Calculated properties

* WO3 [P4/nmm]: r2SCAN G$_{H}$ 100.0 GPa, modulus of elasticity (Hill average) 252.5 GPa, elastic stiffness coefficient c$_{11}$ 361.8 GPa, elastic stiffness coefficient c$_{12}$ 207.8 GPa, elastic stiffness coefficient c$_{13}$ 94.61 GPa, elastic stiffness coefficient c$_{33}$ 201.5 GPa
* hexagonal MgMoN$_{2}$ [P6$_{3}$/mmc]: HSE06 theoretical widest band gap in the vicinity of the Fermi level 1.224 eV, theoretical occupied-unoccupied gap 1.224 eV
* cubic MnFe$_{4}$Ge$_{3}$ [Im-3m]: PBEsol heat of formation -0.17 eV/atom
* hexagonal PdWP$_{2}$ [P6$_{3}$/mmc]: PET-OMat-S (machine-learned potential) G$_{H}$ 62.06 GPa, modulus of elasticity (Hill average) 165.6 GPa, elastic stiffness coefficient c$_{11}$ 222.4 GPa, elastic stiffness coefficient c$_{12}$ 118.3 GPa, elastic stiffness coefficient c$_{13}$ 138.8 GPa, elastic stiffness coefficient c$_{33}$ 277.6 GPa
* orthorhombic PtNi$_{5}$Al$_{6}$ [Pmmm], Pt$_{Al}$ (q = 0) (next to 6 Al, 6 Ni and 2 Pt), 24-atom cell: r2SCAN (remark: doubtful: the result may have an error that comes from the set-up or the analysis) average outward movement of the atoms coordinating the defect site 0.042 Å
* Mg3YZn3 [P63/m], (0001) surface, 6.8 Å film: r²SCAN-L average DOS within approximately ±0.2 eV of the Fermi level 0.642 states/eV per atom
* orthorhombic TaNb$_{5}$Ru$_{6}$(001) slab [Immm], 12.6 Å film: r2SCAN vacuum work function 4.47 eV
* Ti2Ru [Cmcm], (001) surface, 11.0 Å film: r²SCAN+SOC average DOS within approximately ±0.2 eV of the Fermi level 1.012 states/eV per atom
* (11-20)-oriented KAuCl2 surface [P6_3/mmc, #194], 12.4 Å thick film: MS1 ionization energy 5.95 eV
* rhombohedral Sc$_{5}$Ti$_{3}$N$_{8}$ [R-3m], Ti$_{Sc}$ (q = 0) (site 3 of 3), 32-atom cell: r²SCAN+D3(BJ) average DOS within approximately ±0.4 eV of the Fermi level 0.274 states/eV per atom
* monoclinic TaV$_{3}$Fe$_{4}$P$_{4}$ [Pm]: rSCAN average DOS within approximately ±0.4 eV of the Fermi level 0.603 states/eV per atom
* cubic AlNbO$_{4}$ [F-43m], F$_{O}$, 1 in 16: r2SCAN (remark: doubtful: differences from other cells or methods may come from unequal k-meshes, smearings or other settings) maximum atom-resolved spin moment 0.483 μB
* monoclinic Hf$_{2}$RuAu$_{6}$(100) slab [C2/m], 12.0 Å film: HLE17 average DOS within approximately ±0.2 eV of the Fermi level 0.460 states/eV per atom
* orthorhombic HfTa$_{2}$C$_{2}$ [Immm]: vdW-DF3-opt1 (remark: doubtful: it includes the strain energy of another functional's geometry) heat of formation -0.75 eV/atom
* hexagonal antiperovskite NaBa$_{3}$N: r2SCAN average DOS within approximately ±0.4 eV of the Fermi level 0.716 states/eV per atom
* HfZrTi2C2N2 [C2/m]: HSE06 average DOS within approximately ±0.4 eV of the Fermi level 0.264 states/eV per atom